First-principles data

1. tetragonal Ta9W in P4/mmm: r²SCAN compression modulus 212 GPa
2. marcasite-type osmium ditelluride, temperature: 300, bands: hse06, carriers: electrons, doping: 19: AMSET without the carriers' screening of phonons (r²SCAN's bands fitted to HSE06's, with spin-orbit coupling) AMSET-calculated electron mobility μ_e at room temperature 179 cm²/(V s), electron mobility μ_e at room temperature along the second-highest-mobility axis (AMSET) 199 cm²/(V s), POP share of the total electron scattering rate at room temperature (pure crystal) 98 %, polar optical phonon scattering rate of electrons in the pure crystal at room temperature 22.1 per ps, AMSET-calculated mobility at room temperature for an electron concentration of 10¹⁹ cm⁻³ 118 cm²/(V s), electron conductivity σ_n at room temperature (10¹⁹ electrons/cm³, AMSET) 188 S/cm
3. Li2Ag in P6/mmm, (11-21) surface: GGA-PBEsol specific surface energy 0.68 J m-2
4. monoclinic sodium niobium oxide in Pc: DD-r²SCANH with spin-orbit coupling DD-r²SCANH direct–fundamental gap difference E_g,dir − E_g 0.00 eV
5. monoclinic TlGeTe2 in P21/c: r²SCAN+rVV10 volume 35.3 Å^3/atom
6. zinc-blende AlP in F-43m: HSE theoretical min. direct gap 4.16 eV [measured: smallest direct gap 3.6 eV (298 K)]
7. (211)-oriented body-centered cubic molybdenum surface: r²SCAN WF 4.09 eV [measured: work function 4.6 eV (bcc, single crystal, (211) face, clean surface, relative to the tip's average work function, probe-hole field emission microscopy)]
8. CsLiGa2S2Cl4 in P1: G0W0 from r²SCAN, before the exciton theoretical E_g (G0W0, no excitonic correction) 5.93 eV
9. rhombohedral Mo19S32 in R3m: r²SCAN+rVV10 calculated density 4.96 g/cm^3, energy above the convex hull of competing phases 173 meV atom⁻¹, E_coh 4.93 eV atom⁻¹
10. PaMnCSb in P4/nmm, temperature: 300: r²SCAN four-phonon scattering fraction for heat-carrying modes at room temperature from the Boltzmann transport equation with r2SCAN 7.4 %, phonon MFP at 50% of cumulative κ_L at room temperature from the Boltzmann transport equation with r2SCAN 29.5 nm
11. orthorhombic zinc diiodide in Ibam: HSE06+D3 ΔE_f -0.64 eV atom⁻¹ [measured: ZnI2 (I41/acd): formation enthalpy -49.72 kcal/mol (298 K)]
12. trigonal BaBi6O in P-3m1: r²SCAN compression modulus 25 GPa
13. Sr6CaBi2F10 in I4/mmm, (109) surface: r²SCAN WF 2.63 eV
14. orthorhombic germanium(IV) fluoride in Cmce: optB86b-vdW magnetic moment 0.00 Bohr magnetons per atom
15. hexagonal lithium titanium disulfide in P63/mmc: r²SCAN theoretical min. direct gap 0.78 eV
16. hexagonal HfTi2B6 in P6/mmm: r²SCAN magnetic moment 0.00 Bohr magnetons per atom
17. monoclinic bismuth trichloride in C2/m: r²SCAN magnetic moment 0.00 Bohr magnetons per atom
18. tetragonal BeAl2S4 in I-4: r²SCAN volume 19.1 Å^3/atom
19. (110)-oriented trirutile Ta2VO6 surface: r²SCAN WF 4.25 eV
20. orthorhombic CuPtO2 in Pmna: r²SCAN+U calculated density 10.14 g/cm^3, energy above the convex hull of competing phases 30 meV atom⁻¹
21. tetragonal ScPt2Zn in I4/mmm: r²SCAN magnetic moment 0.00 Bohr magnetons per atom
22. CsCuGeTe3 in P4cc: HSE theoretical min. direct gap 1.42 eV, calculated density 4.62 g/cm^3, energy above the convex hull of competing phases 33 meV atom⁻¹
23. LiIn2S4 in Fd-3m, (310) surface: r²SCAN+rVV10 specific surface energy 0.27 J m-2
24. orthorhombic WNiB in Cmcm, gap: HSE06, wavelength: 365, period: 100, width: 30, height: 150: PBEsol, with independent particles film n at 365 nm 2.89, 365 nm k value of the film 3.29